Calculated properties

Q: What does DFT (LDA) give for orthorhombic N3ScTi2 in Immm, orthorhombic (remark: doubtful: it includes the strain energy of another functional's geometry)?
A: The ΔE_f is -2.3 eV/atom.

Task: estimate the DFT-PBEsol result for orthorhombic ClIRb in Cmcm, orthorhombic.
Answer: ΔE_f -1.3 eV/atom